DFT results

At the r2SCAN level, an aluminum substitutional on tin (AlSn) in rutile stannic oxide (space group P4₂/mnm, tetragonal) (remark: this charge state isn't settled) shows a Q_Bader(Al), q = +3 of 2.60 e.